Computed values

Within PBE0-D3(BJ) on r2SCAN+rVV10 geometries, the reaction La-O + H2O → La-OH + H-O of one molecule with one La-O bond in La2Hf2O7 glass (at one 2.42 Å bond picked for a low transition state, with the attacked La bonded to 6 O, and the leaving O to 1 Hf and 2 La at angles of 104° and 131° to the bond) (remark: barely checked against measurements; a learned potential made the glass; other bonds change too; probably about 0.2 eV too low, to judge by coupled cluster on molecules; the search is unsure in glasses with a metal; next to no barrier is left with zero-point energy; the attacked bond doesn't fully break) is found to have a transition-state energy above the molecule's lowest state beside the bond of 0.10 eV.
The etch step (*Ge)2(*GeF)GeF + MeOH(g) → (*Ge)2(*GeF)Ge(OCH3) + HF(g) (MeOH replacing F) on Ge(100)-(2×1):F with one F per dimer atom (1.28 nm² cell) was studied in rev-vdW-DF2//r2SCAN+rVV10 (remark: r2SCAN+rVV10 missed its lab check on barriers), where its Ea (from the adsorbed state) equals 0.30 eV, its TS energy relative to isolated reactants equals -0.39 eV, its reverse barrier from the adsorbed products equals 0.27 eV and its effective barrier (largest energy rise from an earlier to a later state along the pathway, including desorption) equals 0.64 eV.
Within r2SCAN+rVV10, the reaction Ga-O + NH3 → Ga-NH2 + H-O of one molecule with one Ga-O bond in InGaZnO4 glass (at one 2 Å bond picked for a low transition state, with the attacked Ga bonded to 5 O, and the leaving O to 2 Ga and 2 In at angles of 93°, 100° and 121° to the bond) (remark: barely checked against measurements; a learned potential made the glass; other bonds change too; probably about 0.2 eV too low, to judge by coupled cluster on molecules; the search is unsure in glasses with a metal; includes the molecule's move from another atom, where it may react more easily; the attacked bond doesn't fully break) is found to have a transition-state energy above the molecule's lowest state beside the bond of 1.13 eV.
Within HSE06-D3(BJ)//r2SCAN+rVV10, the etch step (*O)2Si(OH)2 + HCl(g) + H2O(g) → (*O)2SiCl(OH) + H2O(g) + H2O(g) (HCl replacing OH, with H2O as the proton's relay) on hydroxylated α-quartz SiO2(0001) with 9.7 geminal silanols per nm² (1.44 nm² cell) (remark: r2SCAN+rVV10 missed its lab check on barriers; a higher saddle may lie on the way; the saddle covers only a later part of the step) is found to have an Ea from the adsorbed state of 1.20 eV, a transition state energy with respect to the separated reactants of 0.26 eV and an overall activation energy with desorption included, taken as the largest climb from any state to a later one of 1.36 eV.
Within HSE06-D3(BJ)//r2SCAN+rVV10, the reaction O-Y(MeCp)2* + H2O → O-Y(MeCp)(OH)* + MeCpH (co-reactant's ligand exchange; following O-H* + Y(MeCp)3 → O-Y(MeCp)2* + MeCpH; the grafted Y is bonded to one O and one OH of the surface) on hydroxylated cubic bixbyite Y2O3(111) with 3.1 bridging OH groups per nm² (1.94 nm² cell) (remark: r2SCAN+rVV10 missed its lab check on barriers; the barrier may be largely the molecule's release from another site) is found to have an Ea from the adsorbed state of 1.10 eV, an ETS relative to separated reactants of 0.08 eV and a reverse barrier from the adsorbed products of 0.29 eV.
Within rev-vdW-DF2 on r2SCAN+rVV10 geometries, the reaction Si-H + HCl → Si-Cl + H2 of one molecule with one Si-H bond in hydrogenated amorphous silicon (a-Si:H) containing 10% hydrogen (H12Si108 supercell) (at the bond with the lowest transition state found) (remark: barely checked against measurements; a learned potential made the glass; probably about 0.2 eV too low, to judge by coupled cluster on molecules; a higher saddle may lie on the way) is found to have a transition-state energy above the molecule's lowest state beside the bond of 0.90 eV.
The ligand transfer O* + TiF4 → O-TiF3* + F*, which hands F to a top Al atom (originally bonded to 3 O) on clean a-Al2O3 (1.11 nm² cell) was studied in HSE06-D3(BJ)//r2SCAN+rVV10 (remark: not checked against measurements; a higher saddle may lie on the way; one patch of a glass that a learned potential made), where its Ea from the adsorbed state equals 0.55 eV and its transition state energy with respect to the separated reactants equals -2.10 eV.
The reaction N-SiH2(NHtBu)* + NH2 → N-SiH(NHtBu)* + NH3 (hydrogen abstraction by a radical; following N-H* + SiH2(NHtBu)2 → N-SiH2(NHtBu)* + tBuNH2; the grafted Si is bonded to one NH of the surface) on β-Si3N4(0001) surface with 6.0 NH2/nm² and 6.0 NH/nm² (1.50 nm² cell) was studied in RPBE//r2SCAN+rVV10 (remark: not checked against measurements), where its activation energy Ea measured from the adsorbed state equals -0.05 eV, its TS energy relative to isolated reactants equals -0.05 eV, its reverse barrier from the adsorbed products equals 0.86 eV and its effective barrier with desorption included (largest climb from any state to a later one along the reaction path) equals 0.00 eV.
Within HSE06-D3(BJ)//r2SCAN+rVV10, the etch step (*Ge)(*Si)Si(OH)2 + H2O(g) + H2O(g) → (*Si)Si(OH)3 + *GeH + H2O(g) (H2O breaking the Si-Ge back bond, with a second H2O as the proton's relay; once the site has reacted with 1 H2O) on Si0.5Ge0.5(100)-(2×1), with one H on each dimer atom (at the Si that starts bonded to O at 1.64, O at 1.65, Si at 2.36 and Ge at 2.40 Å, whose 2.40 Å bond breaks, 1.22 nm² cell) (remark: r2SCAN+rVV10 missed its lab check on barriers; one random arrangement of the alloy) is found to have an Ea (from the adsorbed state) of 1.35 eV, a TS energy relative to isolated reactants of 0.31 eV and a reverse barrier from the adsorbed products of 1.14 eV.
The reaction SiF4(g) → SiF3* + F* (dissociative adsorption; SiF3 goes to the Si rest atom and F to the Si adatom) at an adatom and the nearest rest atom (bare Si and bare Si) on clean Si(111)-2×2 with adatoms (1.54 nm² cell) was studied in rev-vdW-DF2//r2SCAN+rVV10 (remark: r2SCAN+rVV10 missed its lab check on barriers), where its activation energy Ea measured from the adsorbed state equals 0.15 eV, its TS energy relative to isolated reactants equals -0.11 eV, its activation energy of the backward reaction equals 1.53 eV and its overall reaction barrier, taken as the largest uphill energy difference from any earlier to any later state equals 0.15 eV.
The reaction Pt(MeCp)Me3 → C9H15Pt* + H* (dissociative adsorption) on Pt(111), with a quarter layer of O in fcc hollows (2×2) (1.07 nm² cell) was studied in r2SCAN+rVV10 (remark: this method missed its lab check on barriers; its electronic state is in doubt), where its Ea from the adsorbed state equals 1.10 eV, its ETS relative to separated reactants equals -0.24 eV, its barrier for the reverse reaction equals 0.55 eV and its energetic span of the reaction path (largest rise from any state to a later one) equals 1.10 eV.
The reaction O-AlMe(OiPr)* + H2O → O-Al(OH)(OiPr)* + CH4 (co-reactant's ligand exchange; following O-H* + AlMe2(OiPr) → O-AlMe(OiPr)* + CH4; the grafted Al is bonded to one O and one OH of the surface) on hydroxylated monoclinic HfO2(-111) with 2.3×10¹⁴ cm⁻² terminal and 2.3×10¹⁴ cm⁻² bridging OH groups (1.31 nm² cell) was studied in ωB97M-V//r2SCAN+rVV10 (remark: r2SCAN+rVV10 missed its lab check on barriers; a higher saddle may lie on the way; the barrier may be largely the molecule's release from another site), where its Ea from the adsorbed state equals 1.95 eV, its ETS relative to separated reactants equals 0.56 eV and its reverse barrier from the adsorbed products equals 2.28 eV.
Within r2SCAN+rVV10, the reaction SiH3CH3(g) + H* → SiH2CH3* + H2(g) (exchange with a surface group; the two bonds swap partners) at a surface Sn atom next to Ge on Ge(001)-(2×1):H (2.56 nm² cell) (remark: not checked against measurements; a lower path may exist) is found to have an Ea from the adsorbed state of 2.08 eV, an ETS relative to separated reactants of 1.83 eV, a reverse barrier from the adsorbed products of 2.24 eV and an overall reaction barrier, maximum energy rise from any state to a subsequent state, including product desorption of 2.08 eV.
The reaction AsH3(g) + CH3* → AsH2* + CH4(g) (exchange with a surface group; the molecule's H atom bonds to the surface group's C atom, and the rest of the molecule stays on the surface) at a surface Ga atom on otherwise bare GaAs(110) (a neighbouring As bears H, 1.35 nm² cell) was studied in RPBE//r2SCAN+rVV10 (remark: not checked against measurements), where its Ea from the adsorbed state equals 1.10 eV, its ETS relative to separated reactants equals 1.08 eV and its reverse barrier from the adsorbed products equals 1.75 eV.
Within rev-vdW-DF2//r2SCAN+rVV10, the reaction Al(CH3)2* + H* → AlCH3* + CH4(g) (elimination from an adsorbed fragment; the group's CH3 leaves with the other site's H) at two bonded surface atoms (Al-H and N-Al(CH3)2) on AlN(10-10), otherwise clean (1.23 nm² cell) (remark: not checked against measurements; a higher saddle may lie on the way; the forward barrier counts from a state in which a bond has already changed; the saddle covers only a later part of the step; the surface rearranged as it relaxed) is found to have an ETS − EIS (activation barrier from the start of the path) of 2.05 eV.
The reaction Si-H* + ZnEt2 → Si-ZnEt* + C2H6 (ligand exchange on a hydrogen-ended surface) on 4H-polytype SiC(0001) carrying one H on every surface Si atom (0.98 nm² cell) was studied in HSE06-D3(BJ)//r2SCAN+rVV10 (remark: not checked against measurements; on the hexagonally stacked one of this polytype's two terraces), where its activation energy Ea measured from the adsorbed state equals 1.75 eV, its TS energy relative to isolated reactants equals 1.20 eV, its reverse barrier from the adsorbed products equals 2.46 eV and its effective barrier with desorption included (largest climb from any state to a later one along the reaction path) equals 1.75 eV.
Within HSE06-D3(BJ)//r2SCAN+rVV10, the reaction GeH4(g) + NH2* → NH(GeH3)* + H2(g) (exchange with a surface group; the two bonds swap partners) at a surface Ga atom on otherwise bare GaN(10-10) (a neighbouring N bears H, 1.32 nm² cell) (remark: not checked against measurements) is found to have an energy barrier measured from an intermediate of 1.02 eV, an ETS relative to separated reactants of -0.14 eV and a barrier for the back reaction out of an intermediate of 0.88 eV.
The reaction Si-O + H2S → Si-SH + H-O of one molecule with one Si-O bond in La2Si2O7 glass (at one 1.66 Å bond picked as typical, with the attacked Si bonded to 4 O, and the leaving O to 2 Si at an angle of 118° to the bond) was studied in PBE0-D3(BJ) on r2SCAN+rVV10 geometries (remark: barely checked against measurements; a learned potential made the glass; other bonds change too; probably about 0.2 eV too low, to judge by coupled cluster on molecules; the search is unsure in glasses with a metal; the highest of 2 saddles; includes the molecule's move from another atom, where it may react more easily; a higher saddle may lie on the way), where its transition-state energy above the molecule's lowest state beside the bond equals 1.06 eV.
The reaction O-H* + O-Ti(NMe2)3* → (O)2Ti(NMe2)2* + HNMe2 (later ligand exchange; following O-H* + Ti(NMe2)4 → O-Ti(NMe2)3* + HNMe2; the grafted Ti is bonded to one O and one OH of the surface) on hydroxylated hexagonal La2O3(0001), with 10.0 OH per nm² (1.20 nm² cell) was studied in RPBE//r2SCAN+rVV10 (remark: r2SCAN+rVV10 missed its lab check on barriers), where its ΔE‡ equals 0.18 eV and its reverse barrier from the adsorbed products equals 0.23 eV.
Within ωB97M-V//r2SCAN+rVV10, the etch step *TiF + *O + HF(g) + H2O(g) → *TiF-F + *O-H + H2O(g) (HF splitting its H-F bond over TiF and O, with H2O as the proton's relay) on rutile-type TiO2(110) fluorinated to 5.2 terminal F and 5.2 bridging F per square nanometer (1.15 nm² cell) (remark: not checked against measurements; a higher saddle may lie on the way; sensitive to the slab's thickness; the saddle covers only a later part of the step; the surface is metastable, as it has a lower form) is found to have an Ea from the adsorbed state of 1.02 eV and a transition state energy with respect to the separated reactants of 0.23 eV.
Within rev-vdW-DF2//r2SCAN+rVV10, the reaction Si2H6(g) → Si2H5* + H* (dissociative adsorption; Si2H5 goes to the Ge atom and H to the B atom) at the two atoms of one dimer (bare Ge and bare B) on unpassivated, adsorbate-free Ge(001) surface, 2×1 (2.56 nm² cell) (remark: r2SCAN+rVV10 missed its lab check on barriers; a barrierless path may exist; one fragment hasn't reached its own site) is found to have an Ea from the adsorbed state of 0.19 eV, an ETS relative to separated reactants of -0.22 eV and an energetic span of the reaction path (largest rise from any state to a later one) of 0.19 eV.
The etch step *InF + HF(g) → *InF-F + H (on 1 P), where F is shared with In (HF splitting its H-F bond; once the site has reacted with 1 HF) on bare InP(110) (1.47 nm² cell) was studied in rev-vdW-DF2//r2SCAN+rVV10 (remark: not checked against measurements; a barrierless path may exist; a higher saddle may lie on the way; a lower path may exist), where its Ea from the adsorbed state equals 0.65 eV, its transition state energy with respect to the separated reactants equals -0.41 eV and its Ea,reverse relative to an intermediate equals 0.34 eV.
The reaction OMe* → H2C=O* + H* (ligand's decomposition on a metal; following MeOH → OMe* + H) on bare Al(111) facet (1.10 nm² cell) was studied in RPBE//r2SCAN+rVV10, where its ΔE‡ equals 1.92 eV and its barrier for the reverse reaction equals 0.96 eV.
Within r2SCAN+rVV10, the ligand transfer F* + SiCl4 → Cl* + SiFCl3, which hands Cl to a top Hf atom (originally bonded to 6 F; already with 2 Cl in place of as many F) on (100)-oriented HfF4 surface (1.52 nm² cell) (remark: this method missed its lab check on barriers) is found to have an Ea from the adsorbed state of 1.27 eV, a transition state energy with respect to the separated reactants of 0.90 eV and an overall activation energy with desorption included, taken as the largest climb from any state to a later one of 1.27 eV.
The reaction NH3(g) → NH2* + H* (dissociative adsorption) at the two atoms of one dimer (bare C and bare C) on otherwise H-covered diamond(001)-2×1 (1.01 nm² cell) was studied in RPBE//r2SCAN+rVV10 (remark: r2SCAN+rVV10 missed its lab check on barriers), where its Ea from the adsorbed state equals 0.90 eV, its ETS relative to separated reactants equals 0.89 eV and its barrier for the reverse reaction equals 2.95 eV.
The reaction Hf-O + NH3 → Hf-NH2 + H-O of one molecule with one Hf-O bond in Hf2Si2O5N2 glass (at one 2.02 Å bond picked for a low transition state, with the attacked Hf bonded to 6 O, and the leaving O to 2 Hf at an angle of 104° to the bond) was studied in r2SCAN on r2SCAN+rVV10 geometries (remark: barely checked against measurements; a learned potential made the glass; other bonds change too; probably about 0.2 eV too low, to judge by coupled cluster on molecules; the search is unsure in glasses with a metal; includes the molecule's move from another atom, where it may react more easily), where its transition-state energy above the molecule's lowest state beside the bond equals 0.34 eV.
Within r2SCAN+rVV10, the reaction O-H* + (O)2Zr(NEtMe)2* → (O)3Zr(NEtMe)* + HNEtMe (later ligand exchange; following O-H* + Zr(NEtMe)4 → O-Zr(NEtMe)3* + HNEtMe and then O-H* + O-Zr(NEtMe)3* → (O)2Zr(NEtMe)2* + HNEtMe; the grafted Zr is bonded to four O of the surface) on hydroxylated monoclinic ZrO2(-111), with 4.5 bridging OH per nm² (1.33 nm² cell) (remark: this method missed its lab check on barriers; may be largely strain) is found to have a forward barrier relative to an intermediate of 0.69 eV and a reverse barrier from the adsorbed products of 0.48 eV.